{"formula": "Ta₂WTi", "sg": "C2/m, monoclinic", "case": "C2/m ordered phase, 67% dissimilar pairs", "xc": "PET-OMAD-S (machine-learned potential)", "E_f [eV atom⁻¹]": 0.0}
{"formula": "GaInO₃", "sg": "C2/m, monoclinic", "case": "at 16 GPa", "xc": "r2SCAN", "a [Å]": 10.78, "b [Å]": 3.048, "c-axis lattice parameter [Å]": 6.526, "theoretical density [g/cm3]": 7.332, "avg. NN distance r_NN [Å]": 1.930, "shortest bond length from O to its first coordination sphere [Å]": 1.803}
{"formula": "yttrium dialuminide (YAl₂)", "sg": "Fd3̄m, cubic", "xc": "MS2", "density of states within about 0.2 eV of the Fermi energy [states/eV per atom]": 0.530}
{"formula": "NiPd", "sg": "Fd3̄m, cubic", "xc": "LDA", "remark": "doubtful: it includes the strain energy of another functional's geometry", "ΔE vs. R3̄m order [meV/atom]": 9.464}
{"formula": "h-boron nitride", "case": "+1.6% uniaxial deformation along [11̄00]", "xc": "PW91", "calculated band gap E_g [eV]": 3.5, "expt.": "unstrained BN (hexagonal, P63/mmc): band gap = 6.4 eV (approximate)"}
{"formula": "ScVGa2", "sg": "Pmmm", "xc": "SCAN", "density of states within about 0.2 eV of the Fermi energy [states/eV per atom]": 0.591, "average v_F [10⁵ m/s]": 3.265}
{"formula": "Bi₂ZnTe₄", "case": "two-dimensional structure, lattice parameters set to MnBi₂Te₄ values", "xc": "PBEsol", "EA [eV]": 4.5}
{"formula": "Ge₃HfF₁₀", "sg": "Pmmm, orthorhombic", "xc": "mBJ", "calculated E_g (direct) [eV]": 3.955}
{"formula": "cesium dihydrogen phosphate (CsH₂PO₄)", "sg": "P2₁, monoclinic", "case": "-2.4% biaxial (001) strain at constant perpendicular cell length", "xc": "PBEsol", "low-frequency dielectric constant": 8, "expt.": "unstrained CsH2PO4 (P21/m): static permittivity = 6.15 (285 K, at 9.5 GHz)"}
{"formula": "NiCo₄Fe₅", "sg": "Cmmm, orthorhombic", "case": "(001)-plane biaxial strain: +2.4%", "xc": "PBEsol", "density of states within about 0.2 eV of the Fermi energy [states/eV per atom]": 0.988, "spin polarisation in the vicinity of the Fermi level [%]": -72.20, "maximum atom-resolved spin moment [Bohr magnetons]": 2.713, "mean biaxial stress (tension positive) [GPa]": 3.766}
{"formula": "NaLaTi2O6", "sg": "Pmm2", "xc": "LDA", "remark": "doubtful", "electron effective mass [m0]": 0.58}
{"formula": "AgLi₃", "sg": "Fm3̄m, cubic", "xc": "PW91", "cell volume per atom [Å3/atom]": 17}